Computed values

r2SCAN meta-GGA predicts that Ru on the C site in Si<sub>2</sub>CN<sub>4</sub> (Aea2) has a closest ruthenium–nitrogen distance, charge state +2 of 1.70 Å, an off-center displacement of Ru (charge state +2) of 1.13 Å, a closest ruthenium–nitrogen distance, charge state +1 of 1.69 Å, an off-center displacement of Ru (charge state +1) of 1.02 Å, a closest ruthenium–nitrogen distance, charge state -1 of 1.74 Å and an off-center displacement of Ru (charge state -1) of 1.19 Å.